DFT results

| compound | case | theory | remark | lowest unoccupied level of the slab (after the step, with any gaseous product gone, relative to vacuum) [eV] |
|---|---|---|---|---|
| Si0.5Ge0.5(100), with OH on each dimer's Si and H on its Ge, on alternate sides of the row | etch step (*Ge)(*GeH)(*Si)Si(OH) + H2O(g) + H2O(g) → (*GeH)(*Si)Si(OH)2 + *GeH + H2O(g) (H2O breaking the Si-Ge back bond, with a second H2O as the proton's relay), at the Si that starts bonded to O at 1.66, Si at 2.36, Ge at 2.39 and Ge at 2.47 Å, whose 2.39 Å bond breaks, 1.22 nm² cell | r2SCAN+rVV10 | its k-points omit Γ, so the gap may be too wide; one random arrangement of the alloy | -3.12 |
| β-phase Si3N4(0001) at coverages of 6.0 NH2 nm⁻² and 6.0 NH nm⁻² | reaction N-SiH2I* + N → N-SiHI* + NH (hydrogen abstraction by a radical; following N-H* + SiH2I2 → N-SiH2I* + HI; the grafted Si is bonded to one NH of the surface), periodic cell with a 1.50 nm² cross section | HSE06-D3(BJ)//r2SCAN+rVV10 | - | -2.89 |